compound & symmetry & system & method & remark & result & lab value \\
\hline
ZrAl$_{2}$Ge & I4/mmm & - & MS-PBEl & - & V/N 17.4 Å^3/atom & - \\
AuAlSeS & Pma2 & - & vdW-DF3-opt1 & - & formation energy -0.65 eV per atom & - \\
CuGaCl$_{4}$ & I$\bar{4}$ & - & vdW-DF & doubtful: it relaxed to a cell whose proportions differ from the given one's by over 8% & bulk modulus 13 GPa & - \\
Sr$_{2}$Au$_{3}$Ge & R$\bar{3}$m & biaxially strained by +0.75% in the (0001) plane & r2SCAN-L & - & electronic density of states near the Fermi level (within about 0.2 eV) 0.413 states/eV per atom; strain energy E$_{s}$ 0.632 meV per atom; mean in-plane stress (negative in compression) 0.800 GPa & - \\
Ag2Se & Cmcm & on the lattice of Ag2S & evGW0@r2SCAN & - & calculated minimum direct band gap 1.430 eV & unstrained Ag2Se (P212121): band gap = 0.08 eV (293 K) \\
AgTaCl6 & R-3 & +1.5% biaxial strain in the (0001) plane, other dimensions held & BEEF-vdW & without LO-TO splitting & highest optical phonon frequency at Γ 354 cm-1 & - \\
In$_{3}$PAs$_{2}$ & I4/mmm & - & PBEsol & without LO-TO splitting & highest optical phonon frequency at Γ 229 cm-1 & - \\
SrMg5N2Sb2 & I4/mmm & - & PET-OMat-S+D3(BJ) (machine-learned potential) & - & Voigt–Reuss–Hill shear modulus 52.64 GPa; Hill Young's modulus E$_{H}$ 128.2 GPa; max. Γ phonon freq. (computed cell) 494.8 cm-1; Poisson's ratio (Voigt–Reuss–Hill average) 0.217; polycrystalline P-wave velocity 5.729 km s⁻¹; aggregate shear-wave velocity V$_{S}$ 3.443 km s⁻¹ & - \\
ordered PbSnSe$_{0.5}$Te$_{1.5}$ & R$\bar{3}$m & - & HSE06 & doubtful & directional harmonic mean hole mass ⟨1/m$_{h}$*⟩⁻¹ 0.081 m_e & - \\
ordered In$_{0.75}$Al$_{0.25}$As$_{0.75}$Sb$_{0.25}$ & Pm & - & HSE06 & - & calculated electronic band gap 0.32 eV & - \\
Cu$_{3}$ScS$_{4}$ & Cmmm & - & HSE06 & - & lowest optical-branch frequency at the BZ center (negative for an imaginary mode) -202.5 cm-1 & - \\
Mg2Zn3Te5 & R3m & - & HSE06 & - & calculated electronic band gap 2.37 eV & - \\